PBEsol on r2SCAN geometries predicts that interstitial H (2.0 Å into the monoclinic ZrO2(010) from the electrode's outer plane; nearest its centre are H at 0.0 Å, O at 1.0 Å and O at 2.1 Å) in a stack of (010)-oriented monoclinic ZrO<sub>2</sub> between two (001)-oriented TiN electrodes with O added at an areal density of 5.5 nm⁻² (remark: atoms' shifts narrowly missed their lab check; one small model of the interface) has a defect-induced initial-state Zr 3d core-level shift for one atom 2.8 Å from the defect center of 0.00 eV, a mean initial-state O 1s core-level shift (CLS) in binding energy due to the defect for 2 atoms at 2.9 Å from its centre of 0.05 eV, a defect-induced initial-state Ti 2p core-level shift for one atom 2.9 Å from the defect center of 0.02 eV, a defect-induced initial-state N 1s core-level shift for one atom 3.0 Å from the defect center of 0.05 eV, a defect-induced initial-state O 1s core-level shift for one atom 3.0 Å from the defect center of -0.01 eV and a defect-induced initial-state Ti 2p core-level shift for one atom 3.3 Å from the defect center of 0.02 eV.

r2SCAN+rVV10 predicts that ruthenium (10-10) surface, bare before adsorption, with 17.4 × 10¹⁴ O atoms/cm² adsorbed (A = 0.92 nm² per surface cell) (remark: a rebuilt layer, which a real surface needn't reach; r2SCAN+rVV10's magnetism here may be an artefact) has a no. of broken back bonds (whole cell) of 20.

HSE06 on r2SCAN geometries gives an O atom (bonded to 1 Ga and 3 Zn; to 1 In, 1 Ga and 2 Zn without the defect; 3.53 Å from the defect) at interstitial H (charge +1; as a hydroxyl; nearest metals Zn at 2.3 Å, Zn at 2.4 Å, Zn at 2.4 Å, Zn at 2.6 Å and Zn at 2.7 Å) in amorphous oxide with a metal composition of In:Ga:Zn = 1:1:4 (remark: such values missed their lab check; a learned potential made the glass; includes a lasting rearrangement of the glass) a ¹⁷O quadrupolar coupling constant C_Q of 3.43 MHz.

hybrid DFT (HSE06) predicts that Al<sub>0.75</sub>Sc<sub>0.25</sub>N (wurtzite, compensated vacancies, cation sites 2.08% vacant, N sites 2.08% vacant) (cell and ions relaxed to zero stress, one Al<sub>35</sub>Sc<sub>12</sub>N<sub>47</sub> SQS cell, single ferroelectric domain) has a C11 of 310 GPa, a C12 of 144 GPa, a C13 of 117 GPa, a C33 of 207 GPa and a C44 of 103 GPa.

LAK on r2SCAN geometries gives an In atom (bonded to 5 O; 3.57 Å from the defect) at interstitial H (charge -1; as H on metal; nearest metals In at 1.9 Å, Zn at 2.0 Å, In at 2.0 Å, Ga at 3.2 Å and In at 3.5 Å) in amorphous oxide with a metal composition of In:Ga:Zn = 4:1:1 (remark: such values missed their lab check, which had only other elements; a learned potential made the glass; usually not the lowest form at this charge) a C_Q(¹¹⁵In) of -153 MHz.

DD-RSH-CAM predicts that a Ca dopant on a Zr site in t-zirconium oxide (remark: a further charge may be stable) has an upper limit of the stable charge-state range of 0.00 e and a lowest stable charge state of -2 e.

PBEsol at r2SCAN's lattice predicts that an As substitutional neighboring a native C interstitial in diamond (carbon) (charge 0, Cs symmetry, local vibrational mode: the highest of 4 found about its light atoms, mainly a stretch of C-C) (remark: the defect's name may not fit its relaxed structure; the defect has a further local mode, which wasn't calculated) has a harmonic frequency ω of 1816 cm^-1.

transition-state theory on r2SCAN+rVV10 predicts that H2O adsorbed on a full inhibitor layer of acetylacetone (enol) (bound by Hacac + OH* → C5H7O2* + H2O; 3.3 per nm²) on amorphous HfO<sub>2</sub> with 6.7×10¹⁴ OH/cm² (slab cell with a surface area of 1.19 nm²) (remark: this method missed its lab check on layers' densities and losses; one patch of a glass that a learned potential made) has an Arrhenius activation energy of molecular desorption at 250 °C of 0.81 eV, a log10(ν<sub>des</sub> / s⁻¹) for desorption of the intact molecule at 250 °C of 16.1, a log10 of the molecular desorption rate constant in s⁻¹ at 150 °C of 6.4, a log10 of the molecular desorption rate constant in s⁻¹ at 250 °C of 8.3, a log10 of the molecular desorption rate constant in s⁻¹ at 350 °C of 9.5 and a log10 of the molecular desorption rate constant in s⁻¹ at 450 °C of 10.4.

r2SCAN+rVV10 predicts that the band of the N-C stretch of CH2 bonded to C and N (mixed with the rock of CH3 bonded to C; the lower in wavenumber of 2 such; one mode per cell) at the reacting site after the step O-H* + Hf(NEtMe)4 → O-Hf(NEtMe)3* + HNEtMe on hydroxylated (101) face of α-cristobalite SiO<sub>2</sub> with 4.9 OH nm⁻² present as single silanols (A<sub>cell</sub> = 1.6 nm²) (remark: the product may have lower forms) has a mean bond length ⟨r⟩ of the stretching bonds of 1.479 Å, a longitudinal Cartesian force constant between the bonded atoms of 16.2 eV/Å² and a share of the assigned vibration in the band of 25 %.

ωB97M-V/SMD//B3LYP-D4 with 12 explicit outer waters predicts that [VO<sub>2</sub>(H<sub>2</sub>O)<sub>4</sub>]⁺(aq) + C<sub>6</sub>H<sub>6</sub>O<sub>2</sub>(aq) ⇌ [VO(C<sub>6</sub>H<sub>5</sub>O<sub>2</sub>)(OH)(H<sub>2</sub>O)<sub>2</sub>]⁺(aq) + 2 H<sub>2</sub>O (ligand, in any protonation state: catecholate) (remark: not checked against measurements, and ωB97M-V/SMD's mean absolute error on binding constants is 1.8 log units) has a log10(K<sub>eq</sub>) at T = 25 °C of 2.2 and a Δ<sub>r</sub>G⦵(25 °C) of -12.3 kJ/mol.

ωB97X-D3(BJ) predicts that gaseous SnF(dmamp)⁻ (doublet, rearranged, anion of: (1-dimethylamino-2-methyl-2-propoxo)fluorotin) has a zero-point energy correction of 5.463 eV.

HSE06 on r2SCAN geometries gives an O atom (bonded to 1 In, 1 Ga and 1 Zn; 3.98 Å from the defect) at interstitial H (charge +1; as a hydroxyl; nearest metals Ga at 2.5 Å, Zn at 2.5 Å, Zn at 2.5 Å, Zn at 2.6 Å and Ga at 3.0 Å) in amorphous InGaZnO4 (remark: such values missed their lab check; a learned potential made the glass) a ¹⁷O quadrupolar coupling constant C_Q of 4.12 MHz.